Computed values

SrMg2Zn2In2 (R-3m) by DFT-PBEsol → DOS within ~0.4 eV of E$_{F}$ 0.320 states/eV per atom
V4SbSe8 (I-4m2), neutral V-on-Se antisite (7-fold site), 26-atom cell by DFT-r2SCAN (remark: doubtful: a label or description may not fit the structure that was computed) → DOS within ~0.4 eV of E$_{F}$ 0.476 states/eV per atom, spin polarization around the Fermi energy 14.05 %, total spin moment per cell 10.43 μB, largest atomic spin magnetic moment 1.851 μB
orthorhombic Mg$_{3}$PdCu (Cmcm), $\mathrm{V_{Mg}}^{0}$ center (site 3 of 3), 30-atom simulation cell by DFT-PBEsol → DOS within ~0.4 eV of E$_{F}$ 0.355 states/eV per atom
tetragonal LaSc$_{3}$Zn$_{4}$ (P4/mmm) by MS-PBEl → DOS within ~0.4 eV of E$_{F}$ 0.859 states/eV per atom
Sc2AsTe (P63/mmc), neutral Sc vacancy, 32-atom cell by BEEF-vdW (remark: doubtful: the average over energy may be far from the value at the Fermi level itself, and can even change the other way) → DOS within ~0.4 eV of E$_{F}$ 0.428 states/eV per atom
monoclinic PtCo$_{7}$Si$_{3}$Ge (Pm) by DFT-PBEsol → DOS within ~0.4 eV of E$_{F}$ 0.922 states/eV per atom, spin polarization around the Fermi energy -12.53 %, largest atomic spin magnetic moment 0.485 μB
MgPt5Ga (P4/mmm) by r2SCAN+SOC → DOS within ~0.4 eV of E$_{F}$ 0.732 states/eV per atom
tetragonal Au$_{5}$Ag$_{4}$Al (P4/mmm) by DFT-r2SCAN → DOS within ~0.4 eV of E$_{F}$ 0.259 states/eV per atom